Simulation summary

Formula & Symmetry & Case & Functional & Remark & Result \\
\hline
orthorhombic Nb$_{4}$Zn$_{3}$Al$_{6}$Si$_{3}$ & Pmm2, No. 25 & - & LDA (VWN) & - & D(E) averaged from about 0.4 eV below to about 0.4 eV above E$_{F}$ 0.276 states/eV per atom \\
monoclinic In$_{5}$As$_{2}$Sb$_{3}$ & Cm, No. 8 & neutral V$_{Sb}$ (site 1 of 3), 30-atom cell, μ$_{i}$ = μ$_{i}$(pure element) & BLYP & doubtful: it includes the strain energy of another functional's geometry & energy of formation 1.4 eV \\
cubic GeC$_{7}$ & P$\bar{4}$3m, No. 215 & Ca$_{Ge}$, 1 of 8 replaced & r2SCAN meta-GGA & doubtful: it includes the strain energy of another functional's geometry & ΔE$_{sub}$ 8.6 eV \\
(11$\bar{2}$0) rhombohedral Ti$_{2}$Pt$_{2}$GeSi surface & R3m, No. 160 & slab thickness = 4.2 Å & r2SCAN meta-GGA & - & surface energy 2.1 J/m2 \\